At the DFT (r2SCAN) level, a (111)-oriented surface of dihafnium silicide (I4/mcm) shows a work function of 3.8 eV.